Computed values

With r2SCAN+rVV10, we obtain for GeAs (R3m) (at 600 K) a κL of 14 W/mK, a lattice contribution to thermal conductivity in the isotopically pure limit of 14 W/mK, a lattice thermal conductivity κL for 100 nm grains of 7.6 W/mK, a lattice thermal diffusivity (D_lat) of 8.1 mm²/s, a CV/V of 1.69 MJ/(m³ K) and a heat-capacity-weighted phonon–phonon linewidth in per cent of frequency of 1.4.
Calculations on AgMg2AlTe4 (I-42m) with r2SCAN and r2SCAN+rVV10 (remark: signs depend on the cell's orientation) yield an ionic Pockels tensor component r63^ion of 0.26 pm/V and an ionic Pockels tensor component r41^ion of 0.14 pm/V.
In the lab, Ni3Sn4 (monoclinic, C2/m) shows a resistivity of 28.5 μΩ cm. With r²SCAN, we obtain for Ni3Sn4 (R-3m) a bulk resistivity at room temperature of 7.0 μΩ·cm.
With HSE06 + SOC, we obtain for holes in TiTeSe4 (Imma) a Seebeck coefficient S at T = 600 K and doping concentration 1e+18 cm⁻³ of 326 uV/K, a Seebeck coefficient S at T = 600 K and doping concentration 1e+19 cm⁻³ of 188 uV/K and a Seebeck coefficient S at T = 600 K and doping concentration 1e+20 cm⁻³ of 112 uV/K.